W₅Ag₂(110) surface in C2/m, 8.7 Å thick film
functional: HISS
calculated band gap: 0.00 eV

half-Heusler LiMgAs
functional: HSE06
calculated band gap: 1.96 eV

MgSnP, (100) slab, thickness ≈ 9 Å, indices referred to the ordered cell, Cd substituted for the outermost Mg
functional: PBEsol
calculated band gap: 0.00 eV

Al2SnI4Br2 in P1
functional: HSE06+D3
calculated band gap: 3.00 eV

VNi2Zn in P4/mmm, (110) surface, 3.6 Å film
functional: HISS
calculated band gap: 0.00 eV

Li₂CaI₄(110) surface in C2/m, 8.6 Å thick film
functional: TASK
calculated band gap: 5.52 eV

YHfCu₄(110) surface in P4/mmm, 9.4 Å thick film
functional: PBEsol
calculated band gap: 0.00 eV

CoNiSi in Pnma, (001) surface, 10.5 Å film
functional: HISS
calculated band gap: 0.00 eV

Mg₆Pt₂Ag(101̄0) surface in P3̄m1, 4.0 Å thick film
functional: r2SCAN
calculated band gap: 0.00 eV

Rb2NaMnO4 in P21/m
functional: r2SCAN+rVV10
calculated band gap: 1.97 eV

Sc₃Pt₂Ag₃(101̄0) surface in P6̄2m, 6.3 Å thick film
functional: HSEsol
calculated band gap: 0.00 eV

CaCu₂Al(101̄0) surface in P6₃/mmc, 7.3 Å thick film
functional: LDA
calculated band gap: 0.00 eV

Ti₃Ga in Pm3̄m
functional: r2SCAN
calculated band gap: 0.00 eV

Co₂Pt(110) surface in I4/mmm, 5.6 Å thick film
functional: HISS
calculated band gap: 0.00 eV

SnF₃(001) surface in Fm3̄m, 4.3 Å thick film
functional: HSE06
calculated band gap: 4.63 eV

Nb₂CuC(112̄0) surface in P6₃/mmc, 4.7 Å thick film
functional: HSE06
calculated band gap: 0.00 eV